DFT results

- surface of H3C–Si–O–Si(O)–NH2 dimers: GGA-PBE strain and steric energy 0.64 eV per dimer, ionization energy 3.86 eV
- H–Si–NH–Si(O)–Cl dimer under a strain of −1%: GGA-PBE strain and steric energy 0.81 eV per dimer, ionization energy 4.75 eV
- CH2-bridged Si dimer with Cl on the left atom and NH2 on the right at −1% applied strain: GGA-PBE strain and steric energy 0.79 eV per dimer, ionization energy 4.53 eV
- Cl–Si(O)(O)–Si–H dimers at +0.5% strain: GGA-PBE strain and steric energy 0.86 eV per dimer, ionization energy 5.27 eV
- Cl–Si(O)–Si–Br dimer structure subjected to +1% applied strain: GGA-PBE strain and steric energy 0.96 eV per dimer, ionization energy 5.56 eV
- O-bridged Si dimer terminated by F (left) and H (right): GGA-PBE strain and steric energy 0.02 eV per dimer
- surface of HO–Si–CH2–Si(NH)–NH2 dimers subjected to a strain of −1%: GGA-PBE strain and steric energy 1.19 eV per dimer
- HO–Si(O)–CH2–Si–NH2 surface dimer (strain ε = −1%): GGA-PBE strain and steric energy 1.09 eV per dimer, ionization energy 3.51 eV